First-principles data

At the r2SCAN+rVV10 level, a surface Ti atom (bonded to 5 O, and to O of the adsorbate; 0.9 Å below the adsorbate-free surface's top heavy atom; one of 2 alike) beside intact adsorbed W(CO)6 on bare anatase-phase TiO2 (101) substrate (adsorbate coverage of 0.86 per nm²) shows a shortest Ti–O bond of 1.78 Å, a distance from Ti to its farthest bonded O neighbor of 2.03 Å and a length of the Ti-O bond to the adsorbed species of 2.57 Å.
At the r2SCAN+rVV10 level, a Ti atom (bonded to 4 O, and to 2 Si of the surface) of intact adsorbed Ti(OiPr)4 on bare C54-phase TiSi2(001) (adsorbate coverage of 0.64 per nm²) (remark: the thin slab distorts; the surface is metastable, as it has a lower form) shows a shortest Ti–O bond of 1.85 Å, a distance from Ti to its farthest bonded O neighbor of 2.11 Å, a Ti–Si bond length to the surface of 2.67 Å and a height along the surface normal, measured from the adsorbate-free slab's topmost heavy atom of 2.2 Å.